Calculated properties

r2SCAN+D4 predicts that L10 TiRh has a local spin moment on Ti of 0.27 μB.
AM05 gives Ga1 Ti2 [No. 194] a local spin moment on Ti of 0.00 μB.
B3LYP gives Cl1 O1 Ti1 [No. 59] (remark: it relaxed far from the starting structure) a local spin moment on Ti of 0.69 μB.
r2SCAN+D4 predicts that η-carbide-type Ti₄Ni₂O has a local spin moment on Ti of 0.41 μB and a local spin moment on Ni of 0.37 μB.
rVV10 predicts that rhombohedral TiF₃ [No. 167] has a local spin moment on Ti of 0.72 μB.
PBE+D3 gives B2 TiNi [Pm-3m] a local spin moment on Ti of 0.00 μB and a local spin moment on Ni of 0.00 μB.
r2SCAN0 gives A15 Ti₃Ir [No. 223] a local spin moment on Ti of 0.31 μB.
optB86b-vdW gives In1 Pd2 Ti1 [No. 225] a local spin moment on Ti of 0.00 μB.
PBE+D3 gives Ti4O7 [P-1] a local spin moment on Ti of 0.26 μB.
r2SCAN+D3 predicts that beta-Ti₃Au has a local spin moment on Ti of 0.26 μB.
HSE06 gives Ge3 Ti5 [No. 193] a local spin moment on Ti of 0.29 μB.
OFR2 predicts that CsCl-type TiFe has a local spin moment on Ti of 0.00 μB and a local spin moment on Fe of 0.00 μB.